| Formula | Space group | Theory | Volume [Å³/atom] |
|---|---|---|---|
| TlNi2GeVO7 | R-3 | r²SCAN+U | 13 |
| La3Fe2CrO9 | I2_12_12_1, orthorhombic | r²SCAN+U | 12 |
| BaPrRu4Si2As2 | P4/mmm | r²SCAN | 19 |
| CaMg3S4 | Pmn2_1, orthorhombic | HSE06 | 24 |